First-principles data

1. Lu2ScF9 (R-3): optB88-vdW (remark: doubtful: it includes the strain energy of another functional's geometry) excess enthalpy over a mechanical mixture of P-3m1 LuF3 and P-3m1 ScF3 3.979 meV/atom